Calculations on a 2D sheet of tin molybdenum selenide SnMoSe4 with optB86b-vdW yield a calculated gap between the highest occupied and lowest unoccupied levels of 0.000 eV.

With HSE06, we obtain for a neutral germanium antisite on the tellurium site (GeTe) in Ba4GeTeI2 (space group P2/m) (supercell of 32 atoms) a calculated gap between the highest occupied and lowest unoccupied levels of 0.027 eV, a total spin magnetic moment of the cell of 2 Bohr magnetons and a largest local spin magnetic moment μ_spin of 0.400 Bohr magnetons.

Calculations on Cu substituting for Ca in CaGeO3 perovskite (space group Pnma) (1 in 8) with HSE06 yield a calculated gap between the highest occupied and lowest unoccupied levels of 2.891 eV, a total spin magnetic moment of the cell of 1 Bohr magnetons and a largest local spin magnetic moment μ_spin of 0.772 Bohr magnetons.

Calculations on a hafnium substitutional on niobium (HfNb) (next to 2 As and 4 P) in TaNbAsP (space group P1) (substituted fraction x = 1/12) with HSE06 yield a calculated gap between the highest occupied and lowest unoccupied levels of 0.000 eV.

Calculations on a phosphorus substitutional on sulfur (PS) in cesium actinium sulfide CsAcS2 (space group R-3m) (substituted fraction x = 1/14) with DD-r2SCANH yield a calculated gap between the highest occupied and lowest unoccupied levels of 2.248 eV, a total spin magnetic moment of the cell of 1 Bohr magnetons and a largest local spin magnetic moment μ_spin of 0.685 Bohr magnetons.

Calculations on a copper substitutional on lead (CuPb) in lead zirconium oxide PbZrO3 (space group Imma) (substituted fraction x = 1/8) with LC-ωPBE yield a calculated gap between the highest occupied and lowest unoccupied levels of 5.496 eV, a total spin magnetic moment of the cell of 1 Bohr magnetons and a largest local spin magnetic moment μ_spin of 0.768 Bohr magnetons.

With PBEsol, we obtain for the neutral silicon vacancy (VSi) (next to 3 Ge and 1 Si) in SiGe (space group Amm2) (+1.5% biaxial strain in the (10-10) plane, 32-atom supercell) a calculated gap between the highest occupied and lowest unoccupied levels of 0.000 eV.

With vdW-DF3-opt2, we obtain for the indium gallium aluminum arsenide InGa4AlAs6 (space group Pm) a calculated gap between the highest occupied and lowest unoccupied levels of 0.155 eV.

With PBEsol, we obtain for a neutral tellurium antisite on the zinc site (TeZn) (next to 2 S and 2 Te) in Zn3STe2 (space group C222) (supercell of 24 atoms) a calculated gap between the highest occupied and lowest unoccupied levels of 0.078 eV.

With HSE06, we obtain for the neutral zinc vacancy (VZn) (site 1 of 2) in cadmium mercury zinc telluride Cd2HgZn2Te5 (space group Cm) (supercell of 30 atoms) a calculated gap between the highest occupied and lowest unoccupied levels of 0.000 eV.

With TASK, we obtain for the neutral silicon vacancy (VSi) (site 5 of 5) in Ge4Si7C (space group R3) (supercell of 24 atoms) a calculated gap between the highest occupied and lowest unoccupied levels of 0.000 eV.

With PBEsol, we obtain for the neutral rhodium self-interstitial (Rh_i) in half-Heusler HfRhAs (space group F-43m) (supercell of 24 atoms) a calculated gap between the highest occupied and lowest unoccupied levels of 0.000 eV.

With PBEsol, we obtain for a fluorine substitutional on oxygen (F_O) (site 3 of 6) in zinc indium vanadium oxide ZnIn2VO6 (space group P1) (substituted fraction x = 1/18) a calculated gap between the highest occupied and lowest unoccupied levels of 0.000 eV.

Calculations on Si12Ge11S (space group P3m1) with r²SCAN yield a calculated gap between the highest occupied and lowest unoccupied levels of 0.000 eV.

Calculations on a gold substitutional on mercury (AuHg) (site 2 of 4) in mercury zinc telluride Hg7ZnTe8 (space group Amm2) (substituted fraction x = 1/14) with HSE06 yield a calculated gap between the highest occupied and lowest unoccupied levels of 0.000 eV.

With RS-DDH, we obtain for a neutral N-on-C antisite (3-fold site) in K3CuC4N4 (space group R3c) (24-atom cell) a calculated gap between the highest occupied and lowest unoccupied levels of 4.313 eV, a total spin magnetic moment of the cell of 1 Bohr magnetons and a largest local spin magnetic moment μ_spin of 0.201 Bohr magnetons.

Calculations on Al5PSb4 (space group R3m) with SOGGA11 yield a calculated gap between the highest occupied and lowest unoccupied levels of 0.133 eV.

With LC-ωPBE, we obtain for a neutral F vacancy (site 1 of 2) in Cs2NaVF6 (space group R-3m) (40-atom cell) a calculated gap between the highest occupied and lowest unoccupied levels of 5.412 eV, a total spin magnetic moment of the cell of 9 Bohr magnetons and a largest local spin magnetic moment μ_spin of 2.216 Bohr magnetons.

With EV93, we obtain for an iodine substitutional on selenium (ISe) (site 5 of 5) in hafnium platinum selenide Hf3Pt2Se10 (space group C2/m) (doped with 5% iodine) a calculated gap between the highest occupied and lowest unoccupied levels of 0.000 eV.

With HSE06, we obtain for an arsenic substitutional on sulfur (AsS) (site 1 of 2) in PbSnSSe (space group Cm) (substituted fraction x = 1/9) a calculated gap between the highest occupied and lowest unoccupied levels of 0.000 eV.

Calculations on the neutral sulfur vacancy (VS) (site 2 of 4) in titanium platinum sulfide TiPt3S8 (space group P-3m1) (supercell of 48 atoms) with optB88-vdW yield a calculated gap between the highest occupied and lowest unoccupied levels of 0.000 eV.

Calculations on a tungsten substitutional on lead (WPb) in lead selenide PbSe2 (space group I4/mcm) (substituted fraction x = 1/8) with r²SCAN yield a calculated gap between the highest occupied and lowest unoccupied levels of 0.000 eV.

Calculations on the neutral antimony vacancy (VSb) (next to 2 Sc and 4 Y) in yttrium scandium antimonide Y5Sc3Sb8 (space group R-3m) (supercell of 32 atoms) with PBEsol yield a calculated gap between the highest occupied and lowest unoccupied levels of 0.000 eV.

With r2SCAN+rVV10, we obtain for the neutral lead vacancy (VPb) (site 3 of 7) in Pb7SSe4Te2 (space group I4mm) (supercell of 28 atoms) a calculated gap between the highest occupied and lowest unoccupied levels of 0.093 eV.